Simulation summary

compound  system  theory  remark  result
InGaZnO4 in the amorphous state  O atom (bonded to 1 In, 2 Ga and 1 Zn; 2.92 Å from the defect) at an O vacancy holding two H (charge 0; as two H on metals; the missing O was bonded to 1 In, 1 Ga and 1 Zn; nearest metals Ga at 1.9 Å, Zn at 2.3 Å, In at 2.5 Å, Ga at 2.8 Å and Ga at 3.1 Å)  LAK on r2SCAN geometries  such values missed their lab check; a learned potential made the glass; includes a lasting rearrangement of the glass; the sign means little, as η is near 1  nuclear quadrupole coupling constant C_Q of ¹⁷O 3.14 MHz
isolated slab of 10 cation layers cleaved from bulk rutile TiO2 (P42/mnm) along the (100) plane  clean surface  r2SCAN on r2SCAN+rVV10 geometries  not checked against measurements; these methods wrongly put other TiO2 phases below rutile  E − E_bulk(rutile, P42/mnm) 156.1 meV per cation
first transition state in the aqueous cleavage of the Si-O bond of Si(CH3)3-OSi(OH)3 (a cluster model of a silylated oxide or low-k film) by OH⁻ with N(CH3)4⁺  3 further explicit waters, etchant at 1 mol/L, its parts already together, associative path; at this point: Si-O forms  ωB97M-V/SMD//B3LYP-D4  -  Wiberg bond index of the Si–O bond to the leaving group 0.58; IAO-derived charge of the silicon center 1.53 e; IAO partial charge of the leaving oxygen atom -1.02 e; Wiberg index for the partially formed Si-O bond 0.16
gaseous Si(OMe)3  name: trimethoxosilicon  binary-encounter-Bethe (BEB) theory on Hartree-Fock orbitals with an ωB97M-V threshold  not checked against measurements  maximum of the total ionization cross section σ_ion(E) for electron collisions 15.2 Å²; electron impact energy at maximum σ_ion 84 eV
amorphous oxide of In and Zn in the atomic ratio 1:1  O atom (neighbours Zn at 1.94 Å (which has 4 O), Zn at 1.96 Å (4 O), Zn at 2.04 Å (4 O), Zn at 2.05 Å (4 O); H at 2.23 Å; 2.23 Å from the defect) at interstitial H (charge 0; as H on metal; nearest metals Zn at 1.7 Å, In at 2.1 Å, Zn at 2.4 Å, Zn at 2.9 Å and In at 3.0 Å)  HSE06 on r2SCAN geometries  a learned potential made the glass; the structure isn't a minimum in HSE06; this form is never the stable one in HSE06  A_iso(¹⁷O) -48.7 MHz; ¹⁷O hyperfine coupling Axx (smallest-magnitude principal value) -24.9 MHz; intermediate-magnitude ¹⁷O A-tensor principal component -25.0 MHz; ¹⁷O hyperfine principal value (largest in magnitude) -96.1 MHz
an extra Zn atom in amorphous SiOₓ with x = 1.5  mean over cells' lowest sites  r2SCAN+rVV10 on r2SCAN geometries  not checked against measurements; the glass is a bond-switching model  transition level (2+/0) above Ev 0.40 eV
gas-phase reaction Pb(OiPr)2 → Pb(OH)(OiPr) + propene  -  r2SCAN-D4//PBE0-D3(BJ)  not checked against measurements  single-step barrier height in enthalpy at 298 K 234.3 kJ mol⁻¹
amorphous indium gallium zinc oxide with an atomic ratio of In:Ga:Zn = 1:3:2  O atom (bonded to 2 Ga and 1 Zn at 1.79 to 2.05 Å), defect-free, melt-quenched sample 1  r2SCAN with semicore states  such values missed their lab check; a learned potential made the glass; the sign means little, as η is near 1  nuclear quadrupole coupling constant C_Q of ¹⁷O -5.34 MHz
gaseous NbH5  name: niobium pentahydride  binary-encounter-Bethe (BEB) theory on Hartree-Fock orbitals with an ωB97M-V threshold  not checked against measurements; Hartree-Fock's electronic state may differ from DFT's  total electron-impact ionization cross section Q_ion(12 eV) 0.196 Å²; total electron-impact ionization cross section Q_ion(15 eV) 1.48 Å²; total electron-impact ionization cross section Q_ion(20 eV) 3.60 Å²; total electron-impact ionization cross section Q_ion(30 eV) 5.96 Å²; total electron-impact ionization cross section Q_ion(50 eV) 7.32 Å²; total electron-impact ionization cross section Q_ion(70 eV) 7.43 Å²
amorphous Al2O3 with 7.2 OH per nm²  surface O atom (bonded to 2 H and Al; donating an H bond to O; 0.1 Å below the adsorbate-free surface's top heavy atom) beside reacted MeSO3H (split into CH3O3S (on Al) and H (on O)), coverage 0.90 per nm²  PBEsol ΔSCF on r2SCAN+rVV10 geometries  its lab check passed, but had no case like this; one small patch, and a learned potential made the glass; the surface is metastable, as it has a lower form; other products may be lower  O 1s BE (vs. E_vac of the adsorbate-free surface, one-point calibration to experiment) 539.81 eV; ΔBE(O 1s) vs. the substrate peak 3.77 eV
wurtzite GaN with Zn on 16.7% of the cation sites and Si on 16.7% of the cation sites  (0001) film at 0% biaxial strain, one quasi-random Ga32Zn8Si8N48 cell  r2SCAN+rVV10  -  average Bader charge of Ga 1.67 e; average Bader charge of Zn 1.12 e; average Bader charge of Si 3.14 e; average Bader charge of N -1.83 e
MgZn2-type CdCu2  orientation-averaged, single crystal, diffuse surface scattering (p = 0)  r2SCAN + a Boltzmann size-effect model  not checked against measurements; its bulk resistivity comes from a calculation that missed its lab check  295 K resistivity of a square nanowire, 5 nm × 5 nm cross-section 26.1 uOhm cm; 295 K resistivity of a square nanowire, 10 nm × 10 nm cross-section 16.6 uOhm cm; 295 K resistivity of a square nanowire, 20 nm × 20 nm cross-section 11.6 uOhm cm; 295 K resistivity of a square nanowire, 50 nm × 50 nm cross-section 8.70 uOhm cm